First-principles data

Ca1 O6 Si1 Te1 (space group P312) / r2SCAN / electronic permittivity by r2SCAN: 3.22
Li5AsO5 (space group C2/m) / r2SCAN / electronic permittivity by r2SCAN: 3.15
O9 Se2 V2 (space group P21/c) / r2SCAN / electronic permittivity by r2SCAN: 4.61
Cu1 Mg1 Na1 S4 Si1 (space group Pc) / r2SCAN / electronic permittivity by r2SCAN: 4.70
ordered Ga2SiAsTe0.5Se1.5 (space group P3m1) / r2SCAN / electronic permittivity by r2SCAN: 8.56
Be1 Cu2 O2 (space group I41/acd) / r2SCAN / electronic permittivity by r2SCAN: 4.74
AgZn2GaSe4 (space group I-42m) / r2SCAN / electronic permittivity by r2SCAN: 7.07
ScGaAs2 (space group Cmc21) / r2SCAN / electronic permittivity by r2SCAN: 18.38